First-principles data

Formula, System, Functional, Remark, Quadrupole coupling C_Q of ⁷¹Ga [MHz], Field-gradient asymmetry η
amorphous InGaZnO4 quenched at 270 K/ps, "Ga atom (neighbours O at 1.84, 1.86, 2.09 and 2.16 Å; H at 1.66 Å; nearest metal In at 3.03 Å; 1.66 Å from the defect) at an O vacancy holding one H (charge +1; as H on metal; the missing O was bonded to 2 In and 1 Ga; nearest metals Ga at 1.9 Å, In at 2.3 Å, In at 2.6 Å, Zn at 2.8 Å and In at 3.1 Å)", HSE06 on r2SCAN geometries, such values missed their lab check; a learned potential made the glass, 21.9, 0.45